We ran DFT-HSE06 on a nearest-neighbor Si_Ge–As_Ge pair in rutile GeO2 in P4_2/mnm (charge 0, spin 1/2, about C2v symmetry, nucleus: O with 3 Ge at 1.88 to 1.90 Å, 4.34 Å from the atom with the most spin, mean of 2 alike) (remark: this charge is never the stable one) and found that its isotropic part of the ¹⁷O hyperfine tensor is -19.3 MHz, its ¹⁷O dipolar hyperfine coupling T (A∥ = a_iso + 2T) is -1.30 MHz, its ¹⁷O NQCC is 8.02 MHz, its η_EFG is 0.08, its N↑ − N↓ in the atom's Voronoi cell is 0.009 electrons and its l = 0 projected spin population in the atom's PAW sphere is 0.002 electrons.

When a nearest-neighbor Li_i–Ga_Si pair in alpha-quartz SiO2 (charge -1, spin 1/2, about C1 symmetry, nucleus: O with 1 Si at 1.58 Å, 1 Li at 1.80 Å and 1 Ga at 2.11 Å, 2.11 Å from the atom with the most spin) is calculated with PBEsol on HSE06 geometries (remark: this charge is never the stable one), the isotropic part of the ¹⁷O hyperfine tensor is -137 MHz, the ¹⁷O dipolar hyperfine coupling T (A∥ = a_iso + 2T) is -18.6 MHz, the ¹⁷O NQCC is -2.35 MHz and the N↑ − N↓ in the atom's Voronoi cell is 0.134 electrons.

When a nearest-neighbor Ge_Al–Cl_O pair in corundum (Al2O3) (charge +1, spin 1/2, about C1 symmetry, nucleus: O with 1 Ge at 1.83 Å and 3 Al at 1.85 to 2.02 Å, 1.83 Å from the atom with the most spin) is calculated with DD-PBE0 on HSE06 geometries (remark: this charge is never the stable one), the isotropic part of the ¹⁷O hyperfine tensor is -113 MHz, the ¹⁷O dipolar hyperfine coupling T (A∥ = a_iso + 2T) is -19.5 MHz and the N↑ − N↓ in the atom's Voronoi cell is 0.108 electrons.

When the point defect Rh_Ti in rutile TiO2 in P4_2/mnm (charge +1, spin 1, about Cs symmetry, nucleus: O with 2 Ti at 1.95 to 1.96 Å and 1 Rh at 1.99 Å, 1.99 Å from the atom with the most spin) is calculated with r²SCAN on HSE06 geometries (remark: in a test radical the isotropic part was over 25% off the all-electron value), the isotropic part of the ¹⁷O hyperfine tensor is -2.23 MHz and the ¹⁷O dipolar hyperfine coupling T (A∥ = a_iso + 2T) is -3.16 MHz.

We ran DD-PBE0 on HSE06 geometries on Zr-site vanadium in monoclinic ZrO2 (charge 0, spin 1/2, about C1 symmetry, nucleus: O with 1 V at 1.90 Å and 2 Zr at 2.09 to 2.10 Å, 1.9 Å from the atom with the most spin) and found that its isotropic part of the ¹⁷O hyperfine tensor is 3.45 MHz, its ¹⁷O dipolar hyperfine coupling T (A∥ = a_iso + 2T) is -4.33 MHz, its ¹⁷O NQCC is -2.12 MHz and its N↑ − N↓ in the atom's Voronoi cell is 0.003 electrons.

We ran DFT-HSE06 on a nearest-neighbor N_O–N_O pair in o-HfO2 in Pca2_1 (charge +3, spin 1/2, on the O site with 3 Hf at a mean 2.10 Å and the O site with 4 Hf at a mean 2.18 Å, about C1 symmetry, nucleus: O with 3 Hf at 1.96 to 2.12 Å, 3.06 Å from the atom with the most spin) (remark: the electron may be partly the host's own) and found that its isotropic part of the ¹⁷O hyperfine tensor is -2.00 MHz, its ¹⁷O dipolar hyperfine coupling T (A∥ = a_iso + 2T) is -3.81 MHz, its N↑ − N↓ in the atom's Voronoi cell is 0.024 electrons and its site-projected net spin of p character (PAW sphere) is 0.018 electrons.

When a nearest-neighbor H_i–H_i pair in cubic Y2O3 in Ia-3 (charge -1, spin 1/2, about C3 symmetry, nucleus: O with 4 Y at 2.25 to 2.31 Å and 1 H at 2.53 Å, 2.53 Å from the atom with the most spin, mean of 3 alike) is calculated with DFT-HSE06 (remark: this charge is never the stable one), the isotropic part of the ¹⁷O hyperfine tensor is -12.2 MHz, the ¹⁷O dipolar hyperfine coupling T (A∥ = a_iso + 2T) is -7.64 MHz, the ¹⁷O NQCC is -0.92 MHz, the η_EFG is 0.49, the N↑ − N↓ in the atom's Voronoi cell is 0.042 electrons and the l = 0 projected spin population in the atom's PAW sphere is 0.002 electrons.

We ran PBEsol on HSE06 geometries on F on O's site next to P on Si's site in ZrSiO4 in I41/amd (charge +1, spin 1/2, about Cs symmetry, nucleus: O with 1 P at 1.54 Å and 2 Zr at 2.27 to 2.28 Å, 1.54 Å from the atom with the most spin) (remark: this charge is never the stable one) and found that its isotropic part of the ¹⁷O hyperfine tensor is -56.5 MHz, its ¹⁷O dipolar hyperfine coupling T (A∥ = a_iso + 2T) is -14.0 MHz, its ¹⁷O NQCC is -4.85 MHz and its N↑ − N↓ in the atom's Voronoi cell is 0.083 electrons.

We ran r²SCAN on HSE06 geometries on a nearest-neighbor La_Zr–Ga_Hf pair in ordered Hf0.5Zr0.5O2 in Pc (polar orthorhombic phase, Hf and Zr in alternate (001) planes, charge -1, spin 1/2, about C1 symmetry, nucleus: O with 1 Hf at 2.12 Å, 1 O at 2.13 Å and 2 Zr at 2.15 to 2.19 Å, with the most spin) (remark: this charge is never the stable one; in a test radical the isotropic part was over 25% off the all-electron value) and found that its isotropic part of the ¹⁷O hyperfine tensor is -90.0 MHz and its ¹⁷O dipolar hyperfine coupling T (A∥ = a_iso + 2T) is -79.0 MHz.

When the point defect C_O in rutile SnO2 in P4_2/mnm (charge +3, spin 1/2, about C1 symmetry, nucleus: O with 1 C at 1.37 Å and 2 Sn at 2.12 to 2.17 Å, 1.37 Å from the atom with the most spin) is calculated with DD-PBE0 on HSE06 geometries (remark: this charge is never the stable one; a lower, rearranged state exists), the isotropic part of the ¹⁷O hyperfine tensor is -19.6 MHz, the ¹⁷O dipolar hyperfine coupling T (A∥ = a_iso + 2T) is -28.2 MHz, the ¹⁷O NQCC is -6.95 MHz and the N↑ − N↓ in the atom's Voronoi cell is 0.153 electrons.

When In on Ga's site next to interstitial O in β-Ga2O3 in C2/m (charge -1, spin 1/2, on the Ga site with 6 O at a mean 2.00 Å, about C1 symmetry, nucleus: O with 3 Ga at 1.86 to 1.92 Å, 2.15 Å from the atom with the most spin) is calculated with PBEsol on HSE06 geometries (remark: this charge is never the stable one), the isotropic part of the ¹⁷O hyperfine tensor is -47.6 MHz, the ¹⁷O dipolar hyperfine coupling T (A∥ = a_iso + 2T) is -32.9 MHz, the ¹⁷O NQCC is 3.39 MHz and the N↑ − N↓ in the atom's Voronoi cell is 0.196 electrons.